DFT results

We ran transition-state theory on rev-vdW-DF2//r2SCAN+rVV10 on the reaction Ru(tmm)(CO)3 → Ru(tmm)(CO)2* + CO (Ru(tmm)(CO)3 = tricarbonyl(trimethylenemethane)ruthenium) at a full inhibitor layer of trimethoxy(propyl)silane (bound by Si(nPr)(OMe)3 + H* → SiC5H13O2* + CH4O; 2.5 per nm²) on a-HfO$_{2}$ with a surface OH coverage of 6.7 per nm² (1.19 nm² cell, gas at 10 Pa) (remark: not checked against measurements; from a constrained structure, not a true saddle; one patch of a glass that a learned potential made; the final products' energy is unknown; with estimated vibrations) and found that its lg(r$_{net}$ / s⁻¹) per site, competing pathways excluded, T = 150 °C is -58.1, its lg(r$_{net}$ / s⁻¹) per site, competing pathways excluded, T = 250 °C is -47.1 and its lg(r$_{net}$ / s⁻¹) per site, competing pathways excluded, T = 350 °C is -39.6.
We ran transition-state theory on rev-vdW-DF2//r2SCAN+rVV10 on the reaction SiH3(NSi2H6) → SiH3* + NSi2H6* on bare TiN(100) (1.16 nm² cell, gas at 10 Pa) (remark: this method missed its lab check on sticking probabilities; from a constrained structure, not a true saddle; the product can fall back, so it assumes a further step that takes 1 s; the product isn't quite the equation's; with estimated vibrations) and found that its lg(r$_{net}$ / s⁻¹) per site, competing pathways excluded, T = 150 °C is 0.0, its lg(r$_{net}$ / s⁻¹) per site, competing pathways excluded, T = 250 °C is -1.9, its lg(r$_{net}$ / s⁻¹) per site, competing pathways excluded, T = 350 °C is -4.1 and its lg(r$_{net}$ / s⁻¹) per site, competing pathways excluded, T = 450 °C is -5.7.
When the reaction O-H* + Ge2H6 → O-GeH2(GeH3)* + H2 on model SiOCH: methylated a-SiO$_{2}$, 2.8 Si-CH$_{3}$ nm⁻², 1.4 OH nm⁻² (1.45 nm² cell, gas at 10 Pa) is calculated with transition-state theory on r2SCAN+rVV10 (remark: this method missed its lab check on sticking probabilities; one patch of a glass that a learned potential made; the slab may have a lower form), the lg(r$_{net}$ / s⁻¹) per site, competing pathways excluded, T = 150 °C is -17.8, the lg(r$_{net}$ / s⁻¹) per site, competing pathways excluded, T = 250 °C is -14.4, the lg(r$_{net}$ / s⁻¹) per site, competing pathways excluded, T = 350 °C is -12.0 and the lg(r$_{net}$ / s⁻¹) per site, competing pathways excluded, T = 450 °C is -10.3.
We ran transition-state theory on optB88-vdW//r2SCAN+rVV10 on the reaction HfI4 → HfI3* + I* at a full inhibitor layer of 3-hexyne (bound by hexyne → C6H9* + ½ H2; 3.4 per nm²), less one molecule per cell, on W (110), bare (1.48 nm² cell, gas at 10 Pa) (remark: not checked against measurements; an unconfirmed saddle; with estimated vibrations) and found that its lg(r$_{net}$ / s⁻¹) per site, competing pathways excluded, T = 150 °C is 4.0, its lg(r$_{net}$ / s⁻¹) per site, competing pathways excluded, T = 250 °C is 3.4 and its lg(r$_{net}$ / s⁻¹) per site, competing pathways excluded, T = 350 °C is 0.7.
We ran transition-state theory on HSE06-D3(BJ)//r2SCAN+rVV10 on the reaction [C5HF6O2]* + HfCl4 → Cl* + [C5HF6O2]HfCl3 at a full inhibitor layer of hexafluoroacetylacetone (enol) (bound by Hhfac + NH2* → C5HO2F6* + NH3; 1.7 per nm²), less one molecule per cell, on amorphous Si$_{3}$N$_{4}$ surface with 4.3 NH$_{2}$ nm⁻² and 4.3 NH nm⁻² (1.16 nm² cell, gas at 10 Pa) (remark: not checked against measurements; from a constrained structure, not a true saddle; its edge-sharing tetrahedra may be unusually reactive; one patch of a glass that a learned potential made; other bonds change too; the slab has a lower form; with estimated vibrations) and found that its lg(r$_{net}$ / s⁻¹) per site, competing pathways excluded, T = 150 °C is -12.7, its lg(r$_{net}$ / s⁻¹) per site, competing pathways excluded, T = 250 °C is -7.8 and its lg(r$_{net}$ / s⁻¹) per site, competing pathways excluded, T = 350 °C is -4.4.
When the reaction O-H* + Ru(tmm)(CO)3 → O-Ru(CO)3(tmm·H)* (Ru(tmm)(CO)3 = tricarbonyl(trimethylenemethane)ruthenium) at a full inhibitor layer of butanethiol (bound by BuSH + OH* → C4H9S* + H2O; 5.2 per nm²) on a-InGaZnO$_{4}$ with a surface OH coverage of 6.9 per nm² (1.16 nm² cell, gas at 10 Pa) is calculated with transition-state theory on rev-vdW-DF2//r2SCAN+rVV10 (remark: not checked against measurements; from a constrained structure, not a true saddle; one patch of a glass that a learned potential made; the final products' energy is unknown; the slab has a lower form; with estimated vibrations), the lg(r$_{net}$ / s⁻¹) per site, competing pathways excluded, T = 150 °C is -56.7, the lg(r$_{net}$ / s⁻¹) per site, competing pathways excluded, T = 250 °C is -46.1 and the lg(r$_{net}$ / s⁻¹) per site, competing pathways excluded, T = 350 °C is -38.8.
We ran transition-state theory on rev-vdW-DF2//r2SCAN+rVV10 on the reaction O-H* + SiMe3(OMe) → O-SiMe3* + MeOH (SiMe3(OMe) = methoxytrimethylsilane) on a-Al$_{2}$O$_{3}$ with a surface OH coverage of 7.2 per nm² (1.11 nm² cell, gas at 10 Pa) (remark: this method missed its lab check on sticking probabilities; crowded by its periodic images; one patch of a glass that a learned potential made; the slab has a lower form) and found that its lg(r$_{net}$ / s⁻¹) per site, competing pathways excluded, T = 150 °C is -7.0, its lg(r$_{net}$ / s⁻¹) per site, competing pathways excluded, T = 250 °C is -6.1, its lg(r$_{net}$ / s⁻¹) per site, competing pathways excluded, T = 350 °C is -5.4 and its lg(r$_{net}$ / s⁻¹) per site, competing pathways excluded, T = 450 °C is -4.9.
When the reaction Ru(tmm)(CO)3 → Ru(tmm)(CO)2* + CO (Ru(tmm)(CO)3 = tricarbonyl(trimethylenemethane)ruthenium) on Cu$_{2}$O(100) surface bearing 5.6 bridging OH groups per nm², representing the native oxide of copper (1.43 nm² cell, gas at 10 Pa) is calculated with transition-state theory on r2SCAN+rVV10 (remark: this method missed its lab check on sticking probabilities; the saddle may be that of another motion), the lg(r$_{net}$ / s⁻¹) per site, competing pathways excluded, T = 150 °C is -7.5, the lg(r$_{net}$ / s⁻¹) per site, competing pathways excluded, T = 250 °C is -6.3, the lg(r$_{net}$ / s⁻¹) per site, competing pathways excluded, T = 350 °C is -5.5 and the lg(r$_{net}$ / s⁻¹) per site, competing pathways excluded, T = 450 °C is -4.9.
When the reaction [C6H13S]* + Ru(tmm)(CO)3 → [C6H13S]Ru(tmm)(CO)2* + CO (Ru(tmm)(CO)3 = tricarbonyl(trimethylenemethane)ruthenium) at a full inhibitor layer of hexanethiol (bound by HexSH → C6H13S* + ½ H2; 6.1 per nm²), less one molecule per cell, on bare Cu(111) (1.48 nm² cell, gas at 10 Pa) is calculated with transition-state theory on r2SCAN+rVV10 (remark: not checked against measurements; a structure isn't fully relaxed; from a constrained structure, not a true saddle; the final products' energy is unknown; with estimated vibrations), the lg(r$_{net}$ / s⁻¹) per site, competing pathways excluded, T = 150 °C is -33.7, the lg(r$_{net}$ / s⁻¹) per site, competing pathways excluded, T = 250 °C is -27.4 and the lg(r$_{net}$ / s⁻¹) per site, competing pathways excluded, T = 350 °C is -23.1.
When the reaction MoO2Cl2 → MoO2Cl* + Cl* at a full inhibitor layer of bis(dimethylamino)dimethylsilane (bound by SiMe2(NMe2)2 → SiC6H17N2* + ½ H2; 1.9 per nm²), less one molecule per cell, on Ru (0001), bare (1.57 nm² cell, gas at 10 Pa) is calculated with transition-state theory on r2SCAN+rVV10 (remark: not checked against measurements; an upper limit; with estimated vibrations), the lg(r$_{net}$ / s⁻¹) per site, competing pathways excluded, T = 250 °C is 4.2, the lg(r$_{net}$ / s⁻¹) per site, competing pathways excluded, T = 400 °C is 4.2 and the lg(r$_{net}$ / s⁻¹) per site, competing pathways excluded, T = 550 °C is 4.1.
We ran transition-state theory on rev-vdW-DF2//r2SCAN+rVV10 on the reaction C5H13O3Si* + H* → C5H14O3Si at a full inhibitor layer of trimethoxy(propyl)silane (bound by Si(nPr)(OMe)3 + H* → SiC5H13O2* + CH4O; 1.6 per nm²) on a-Ta$_{2}$O$_{5}$ with a surface OH coverage of 4.7 per nm² (1.27 nm² cell) (remark: r2SCAN+rVV10 missed its lab check on layers' densities and losses; a higher saddle may lie on the way; one patch of a glass that a learned potential made; other bonds change too; the loss may only thin the layer; the slab has a lower form) and found that its lg(r$_{net}$ / s⁻¹) per site, competing pathways excluded, T = 150 °C is -3.9, its lg(r$_{net}$ / s⁻¹) per site, competing pathways excluded, T = 250 °C is -0.8, its lg(r$_{net}$ / s⁻¹) per site, competing pathways excluded, T = 350 °C is 1.3 and its lg(r$_{net}$ / s⁻¹) per site, competing pathways excluded, T = 450 °C is 2.8.
We ran transition-state theory on r2SCAN+rVV10 on the reaction O-H* + Ru(tmm)(CO)3 → O-Ru(CO)3(tmm·H)* (Ru(tmm)(CO)3 = tricarbonyl(trimethylenemethane)ruthenium) at a full inhibitor layer of pyridine (bound by pyridine + H* → C5H6N*; 1.4 per nm²), less one molecule per cell, on a-TiO$_{2}$ with a surface OH coverage of 4.1 per nm² (1.46 nm² cell, gas at 10 Pa) (remark: not checked against measurements; one patch of a glass that a learned potential made; the product can fall back, so it assumes a further step that takes 1 s; with estimated vibrations) and found that its lg(r$_{net}$ / s⁻¹) per site, competing pathways excluded, T = 150 °C is -4.2, its lg(r$_{net}$ / s⁻¹) per site, competing pathways excluded, T = 250 °C is -5.8 and its lg(r$_{net}$ / s⁻¹) per site, competing pathways excluded, T = 350 °C is -7.1.